CsRbOsO2F4 (Cm), +1.5% biaxial strain in the (001) plane by SOGGA11 => strain energy per atom 0.525 meV per atom, average in-plane stress (σxx + σyy)/2 (tensile > 0) 0.511 GPa
monoclinic PtCaAs2O8 (C2/m, #12), (001)-plane biaxial strain: +2%, cell clamped out of plane by vdW-DF3-opt1 => strain energy per atom 4.916 meV per atom, average in-plane stress (σxx + σyy)/2 (tensile > 0) 3.392 GPa
trigonal Al2GaN3 (P3m1, #156), (0001)-plane biaxial strain: +2%, cell clamped out of plane by PBEsol => strain energy per atom 12.50 meV per atom, average in-plane stress (σxx + σyy)/2 (tensile > 0) 9.309 GPa
layered hexagonal MoMgN2, (10-10)-plane biaxial strain: +4.5%, cell clamped out of plane by r2SCAN => strain energy per atom 70.08 meV per atom, average in-plane stress (σxx + σyy)/2 (tensile > 0) 23.22 GPa
2H-WS2 (P63/mmc), +1.5% biaxial strain in the (0001) plane, other dimensions held by rev-vdW-DF2 => strain energy per atom 6.611 meV per atom, average in-plane stress (σxx + σyy)/2 (tensile > 0) 4.178 GPa
2H-WSe2 (P63/mmc), +4.5% shear strain between [11-20] and [0001] by optB88-vdW => strain energy per atom 1.756 meV per atom, shear stress 0.554 GPa
CdZnSSe (R3m), -4.5% uniaxial strain along [0001], other dimensions held by PBEsol => strain energy per atom 18.61 meV per atom, uniaxial stress (tension positive) -5.410 GPa
tetragonal magnesia (P4_2/mnm, #136), uniaxial [110] strain of -1.5% by SCAN+rVV10 => strain energy per atom 1.529 meV per atom, uniaxial stress (tension positive) -2.053 GPa
AgLi2LaP2 (P-3m1), +1.5% uniaxial strain along [0001] by LDA => strain energy per atom 1.462 meV per atom, uniaxial stress (tension positive) 1.923 GPa
InTaO4 (Cmmm), +4.5% biaxial strain in the (001) plane, other dimensions held by SCAN+rVV10 => strain energy per atom 56.68 meV per atom, average in-plane stress (σxx + σyy)/2 (tensile > 0) 15.63 GPa
InS (Pnnm), -1% biaxial strain in the (100) plane by r2SCAN => strain energy per atom 0.977 meV per atom, average in-plane stress (σxx + σyy)/2 (tensile > 0) -0.627 GPa
rhombohedral Ge3Si2 (R-3m, #166), biaxially strained by +4.5% in the (0001) plane by GFN1-xTB (tight binding) => strain energy per atom 39.30 meV per atom, average in-plane stress (σxx + σyy)/2 (tensile > 0) 5.331 GPa
In6NP4As (R3), +2% biaxial strain in the (0001) plane by PBEsol => strain energy per atom 8.144 meV per atom, average in-plane stress (σxx + σyy)/2 (tensile > 0) 2.656 GPa
InGa3P4 (P3m1), -2.4% biaxial strain in the (10-10) plane by PET-OMat-S (machine-learned potential) => strain energy per atom 12.31 meV per atom, average in-plane stress (σxx + σyy)/2 (tensile > 0) -3.796 GPa
tetragonal Cu2BeSiS4 (I-42m, #121), biaxially strained by +1% in the (100) plane by r2SCAN+D4 => strain energy per atom 1.273 meV per atom, average in-plane stress (σxx + σyy)/2 (tensile > 0) 1.232 GPa
tetragonal Al3InSb4 (I-42m, #121), (100)-plane biaxial strain: +2%, cell clamped out of plane by PET-OMAD-S (machine-learned potential) => strain energy per atom 7.492 meV per atom, average in-plane stress (σxx + σyy)/2 (tensile > 0) 1.943 GPa